CuGeAsS (#160), vacancy on the Cu sublattice (V_Cu) by hybrid DFT (HSE06) => transition level above valence band (0/-1) 0.07 eV, transition level below conduction band (0/-1) 0.32 eV